At the DD-PBE0 on HSE06 geometries level, a defect pair of a Ti-on-Si substitution and an As-on-Si substitution in 4H-carborundum (4H polytype, charge 0, spin 1/2, on the hexagonal site of Si and the quasi-cubic site of Si, about Cs symmetry, nucleus: Si with 4 C at 1.83 to 1.90 Å, 3.11 Å from the atom with the most spin, mean of 2 alike) (remark: rough, as it's sensitive to the k-mesh; the isotropic part lacks core polarization) shows a ²⁹Si Fermi contact term of -22.5 MHz and an axial spin-dipolar term b of the ²⁹Si A-tensor (A∥ = a_iso + 2b) of -1.18 MHz.
At the DD-PBE0 on HSE06 geometries level, a defect pair of a Ge-on-Si substitution and a C-on-Si substitution in β-trisilicon tetranitride (charge +1, spin 1/2, about C1 symmetry, nucleus: Si with 4 N at 1.73 Å, 1.73 Å from the atom with the most spin) (remark: the isotropic part lacks core polarization) shows a ²⁹Si Fermi contact term of 31.7 MHz and an axial spin-dipolar term b of the ²⁹Si A-tensor (A∥ = a_iso + 2b) of 0.55 MHz.
At the r2SCAN on HSE06 geometries level, Se on Si's site next to Se on Si's site in diamond cubic Si (space group Fd-3m) (charge +1, spin 1/2, about D3d symmetry, nucleus: Si with 4 Si at 2.35 to 2.36 Å, 4.45 Å from the atom with the most spin, mean of 6 alike) (remark: probably depends on the cell's size; sensitive to the k-mesh; rough, as it's sensitive to the k-mesh; the isotropic part lacks core polarization) shows a ²⁹Si Fermi contact term of -9.06 MHz and an axial spin-dipolar term b of the ²⁹Si A-tensor (A∥ = a_iso + 2b) of 0.06 MHz.
According to PBEsol on HSE06 geometries, a defect pair of K in an interstitial position and a C-on-O substitution in low quartz (silicon(IV) oxide) (charge 0, spin 1/2, about C1 symmetry, nucleus: Si with 3 O at 1.60 to 1.64 Å and 1 C at 1.84 Å, 1.84 Å from the atom with the most spin) (remark: the isotropic part lacks core polarization) has a ²⁹Si Fermi contact term of 37.1 MHz and an axial spin-dipolar term b of the ²⁹Si A-tensor (A∥ = a_iso + 2b) of -1.13 MHz.
At the HSE06 level, a defect pair of an O-on-N antisite and an Al-on-Si substitution in orthorhombic disilicon dinitride oxide (space group Cmc2_1) (charge +1, spin 1/2, about C1 symmetry, nucleus: Si with 1 O at 1.60 Å and 3 N at 1.70 to 1.76 Å, 1.76 Å from the atom with the most spin) (remark: the isotropic part lacks core polarization) shows a ²⁹Si Fermi contact term of 24.7 MHz and an axial spin-dipolar term b of the ²⁹Si A-tensor (A∥ = a_iso + 2b) of -0.21 MHz.
According to HSE06, a defect pair of H in an interstitial position and a Si-on-Al substitution in θ-aluminum(III) oxide (space group C2/m) (charge +1, spin 1/2, on the Al site with 4 O at a mean 1.77 Å, about C1 symmetry, nucleus: Si with 4 O at 1.66 to 1.70 Å, part of the defect, 1.92 Å from the atom with the most spin) (remark: this charge is never the stable one; the isotropic part lacks core polarization) has a ²⁹Si Fermi contact term of -24.4 MHz and an axial spin-dipolar term b of the ²⁹Si A-tensor (A∥ = a_iso + 2b) of -10.3 MHz.
According to HSE06, B on Si's site next to interstitial F in zinc-blende SiGe (space group F-43m) (an ordered alloy, charge -1, spin 1/2, about C3v symmetry, nucleus: Si with 4 Ge at 2.39 to 2.40 Å, 5.55 Å from the atom with the most spin, mean of 3 alike) (remark: this charge is never the stable one; probably depends on the cell's size; the isotropic part lacks core polarization) has a ²⁹Si Fermi contact term of -37.3 MHz and an axial spin-dipolar term b of the ²⁹Si A-tensor (A∥ = a_iso + 2b) of -2.36 MHz.
According to DD-PBE0 on HSE06 geometries, a defect pair of a Si-on-Ga substitution and a N-on-As substitution in zinc blende gallium monoarsenide (space group F-43m) (charge 0, spin 1/2, about Cs symmetry, nucleus: Si with 1 N at 1.83 Å and 3 As at 2.45 to 2.46 Å, part of the defect and with the most spin) (remark: this charge is never the stable one; probably depends on the cell's size; the isotropic part lacks core polarization) has a ²⁹Si Fermi contact term of -298 MHz and an axial spin-dipolar term b of the ²⁹Si A-tensor (A∥ = a_iso + 2b) of -1.76 MHz.
According to HSE06, a Mn-on-Hf substitution in hafnon (hafnium(IV) silicate) (charge +2, spin 5/2, about Cs symmetry, nucleus: Si with 4 O at 1.60 to 1.64 Å, 3.51 Å from the atom with the most spin) (remark: the isotropic part lacks core polarization) has a ²⁹Si Fermi contact term of 9.37 MHz and an axial spin-dipolar term b of the ²⁹Si A-tensor (A∥ = a_iso + 2b) of 0.35 MHz.